ZnCd3S3Se (Amm2) by r2SCANh (remark: doubtful: it includes the strain energy of another functional's geometry) -> enthalpy of mixing ΔH_mix from the Amm2 end members Zn₄S₃Se and Cd₄S₃Se 7.851 meV per atom